According to r2SCAN, tetragonal Sr4PbSe5 in I4/m (in the Sr4PbS5 lattice) has an average nearest-neighbour interatomic distance of 3.008 Å and a mean bond length between the Se site and its 6 nearest neighbours of 3.016 Å.

At the PBEsol level, W2MnCo3Ga2 in I4mm shows a bulk modulus B0 of 235 GPa.

At the r2SCAN+SOC level, cubic ZrAuCu4 in F-43m ((111) plane strained biaxially by +1.6%) shows a volume of 14.0 A^3/atom.

At the BEEF-vdW level, AgCu in P63/mmc (on the lattice of SnCu) (remark: without LO-TO splitting) shows a top zone-centre optical mode of 186 cm-1.

According to r2SCAN, tetragonal CaCu2Ge2 in I4/mmm has a DOS within ~0.2 eV of EF of 0.297 states/eV per atom, a directionally averaged bare plasma frequency of 6.003 eV, an ab-plane unscreened plasma frequency of 5.470 eV, an unscreened plasma frequency along c of 6.946 eV, a ρ × λ (directional average) of 12.56 10⁻¹⁶ Ω m² and a basal-plane ρλ of 14.75 10⁻¹⁶ Ω m².

At the LDA level, orthorhombic HfRhNiCu in Pmmm ((001) plane strained biaxially by -0.8%) shows a DOS within ~0.2 eV of EF of 0.294 states/eV per atom, an average Fermi velocity of 2.903 10⁵ m/s, a strain energy per atom of 1.777 meV/atom and an average in-plane stress (tensile positive) of -2.655 GPa.

At the HSE06 level, trigonal Te in P3121 shows a calculated direct gap Eg,dir of 1.080 eV. Measurements on it find a band gap of 0.33 eV (298 K).

At the PBEsol+SOC level, tetragonal LuMn2Si2 in I4/mmm shows a magnetic moment of 0.67 μB/atom.